{"compound": "rhombohedral molybdenum disulfide", "system": "under biaxial strain of -2% in the (0001) plane", "method": "PBE+D3(BJ)", "lattice strain Δd/d0 of the (0001) planes [%]": 1.085}
{"compound": "Tl2As2SnS6", "space_group": "P-3", "system": "+2.4% biaxial strain in the (0001) plane", "method": "DFT-r2SCAN", "lattice strain Δd/d0 of the (0001) planes [%]": -1.503}
{"compound": "Nb2Se3Te", "space_group": "P3m1", "system": "-2% biaxial strain in the (0001) plane", "method": "PBE+D3(BJ)", "lattice strain Δd/d0 of the (0001) planes [%]": 0.948}
{"compound": "ordered SnS0.6Se1.4", "space_group": "P3m1, no. 156", "system": "under biaxial strain of -1.5% in the (0001) plane", "method": "r2SCAN+D3(BJ)", "lattice strain Δd/d0 of the (0001) planes [%]": 1.222}
{"compound": "TaNb5N6", "space_group": "P-62m, no. 189", "system": "under biaxial strain of +0.8% in the (0001) plane", "method": "DFT-PBEsol", "lattice strain Δd/d0 of the (0001) planes [%]": -0.452}
{"compound": "Ca2MgZn3O6", "space_group": "R3, no. 146", "system": "under biaxial strain of -2% in the (0001) plane", "method": "DFT-PBE", "lattice strain Δd/d0 of the (0001) planes [%]": 1.941}
{"compound": "PbIrPAs", "space_group": "P3m1, no. 156", "system": "under biaxial strain of +1% in the (0001) plane", "method": "DFT-r2SCAN", "lattice strain Δd/d0 of the (0001) planes [%]": -0.613}
{"compound": "dhcp aluminum", "system": "under biaxial strain of +3% in the (0001) plane", "method": "DFT-PBE", "lattice strain Δd/d0 of the (0001) planes [%]": -2.910}
{"compound": "GeSb2S4", "space_group": "R-3m, no. 166", "system": "under biaxial strain of -1% in the (0001) plane", "method": "r2SCAN+rVV10", "lattice strain Δd/d0 of the (0001) planes [%]": 0.830}
{"compound": "In4O4SeS", "space_group": "P-6m2, no. 187", "system": "under biaxial strain of -0.5% in the (0001) plane", "method": "DFT-r2SCAN", "lattice strain Δd/d0 of the (0001) planes [%]": 0.463}
{"compound": "ordered CdSe0.5Te0.5", "space_group": "R3m, no. 160", "system": "under biaxial strain of -1.2% in the (0001) plane", "method": "DFT-PBEsol", "lattice strain Δd/d0 of the (0001) planes [%]": 1.055}
{"compound": "ordered Ga0.6Al0.4N", "space_group": "R3m, no. 160", "system": "under biaxial strain of +0.75% in the (0001) plane", "method": "DFT-r2SCAN", "lattice strain Δd/d0 of the (0001) planes [%]": -0.303}
{"compound": "In2GaAlO6", "space_group": "P-6m2", "system": "-2.25% biaxial strain in the (0001) plane", "method": "DFT-PBE", "lattice strain Δd/d0 of the (0001) planes [%]": 1.972}
{"compound": "Ti4AlN3 MAX phase", "system": "under biaxial strain of +3% in the (0001) plane", "method": "DFT-PBEsol", "lattice strain Δd/d0 of the (0001) planes [%]": -1.685}
{"compound": "ordered AlSe0.5S0.5", "space_group": "P-6m2, no. 187", "system": "under biaxial strain of +0.8% in the (0001) plane", "method": "PBE+D3(BJ)", "lattice strain Δd/d0 of the (0001) planes [%]": -0.401}
{"compound": "WS2", "space_group": "P63/mmc", "system": "+1% biaxial strain in the (0001) plane", "method": "PBE+D3(BJ)", "lattice strain Δd/d0 of the (0001) planes [%]": -0.312}